- diffusion of the Ni vacancy along the coincidence interface of Si-terminated NiSi2(111) with N-terminated TiN(111), matched at 7:12 surface cells, rotated by 10.9°, TiN strained by -2.8% and -2.8%: r2SCAN (remark: this method missed its lab check; an idealized interface) point-defect segregation energy from bulk NiSi2 (negative if exothermic) -1.88 eV